{"formula": "V_O filled by one H in low-density amorphous InGaZnO4 (mass density 5.53 g/cm³)", "case": "q = +1, H–Ga = 1.63 Å, H–Zn = 1.77 Å, nearest O at 2.59 Å from H", "xc": "r2SCAN meta-GGA", "remark": "a learned potential made the glass; this method's wavenumbers just missed their lab check", "highest harmonic vibrational frequency of H [1/cm]": 1738, "H Bader charge [e]": -0.47}